Sc4Ir3(0001) surface (space group R-3m, no. 166), 7.3 Å thin film; HSE06 hybrid DFT (remark: doubtful: it includes the strain energy of another functional's geometry); γ_surf: 1.14 J m-2
LaZrNi8B2 (space group P6/mmm), neutral Zr-on-Ni antisite (6-fold site), 36-atom cell, from the pure elements; r2SCAN meta-GGA; defect formation enthalpy ΔHf: 0.19 eV
Mn3ZnF8 (space group C222, no. 21), neutral fluorine monovacancy (VF) (site 1 of 3), 36-atom simulation cell; PBEsol+DMFT (remark: not the ground state); largest local d moment surviving at long times in the paramagnet: 4.926 μ_B; largest instantaneous d-shell moment m_inst: 4.934 μ_B
Ta2W5MoN8 (space group P1), neutral W vacancy (site 2 of 5), 32-atom cell; DFT-LDA; electronic density of states near the Fermi level (within about 0.4 eV): 0.367 states/eV per atom
Ti2Sn2S5Se3 (space group Cm, no. 8), phosphorus atom occupying a sulfur lattice site (PS) (site 3 of 4), substituted fraction x = 1/10; PET-OMat-S (machine-learned potential); substitution energy: 1.77 eV
wakefieldite (yttrium orthovanadate), potassium atom occupying an yttrium lattice site (K_Y), substituted fraction x = 1/6; GGA-PBEsol (remark: doubtful: the moment doesn't fit the electron count, so bands are partly filled on this k-mesh); M_tot per cell: 0.589 μ_B; maximum site-projected spin moment: 0.054 μ_B
Cu4Al4Te3SeS4 (space group P1, no. 1); DFT-LDA (remark: doubtful: it includes the strain energy of another functional's geometry); energy of mixing ΔE_mix (reference states: CuAlSeS and CuAlTeS, both in space group P-4): 3.631 meV/atom
Hf13Re2Te10 (space group I4, no. 79), well-separated dopants; r²SCAN+rVV10; shortest Re–Re distance: 5.896 Å
ordered Cs1.5Na1.5As (space group R-3m, no. 166); r2SCAN meta-GGA; V/N: 40.8 Å³ per atom
AgAuS2 (space group P-1), Cd substituting for Ag, 1 in 9; GGA-PBEsol; electronic density of states near the Fermi level (within about 0.4 eV): 0.203 states/eV per atom
Fr2SiCl6 (space group Fm-3m, no. 225), iodine atom occupying a chlorine lattice site (ICl), substituted fraction x = 1/24; r2SCAN meta-GGA; a-axis length: 10.54 Å; avg. dopant–NN distance: 2.717 Å; atomic volume change ΔΩ/Ω0: 2.103 %
ordered Ge0.125Si0.875 (space group Pmma, no. 51); DFT-LDA; calculated largest Eg near the Fermi energy: 0.419 eV; calculated highest occupied to lowest unoccupied eigenvalue gap: 0.419 eV
Nb3Rh (space group P4/mmm), neutral Nb vacancy (next to 8 Nb), 32-atom cell, Nb-rich; GGA-PBEsol; defect formation enthalpy ΔHf: 2.41 eV
Ir4CuGa3 (space group Fmmm); HSE06 hybrid DFT; calculated band gap: 0.00 eV
CeCoGeH(101) surface (space group P4/nmm, no. 129), 10.4 Å thin film; r2SCAN meta-GGA; E_vac − E_VBM: 4.06 eV
Tl3SCl (space group C2/m), Ca substituting for Tl (next to 3 S), 1 in 18; r²SCAN+rVV10; substitution energy: -2.06 eV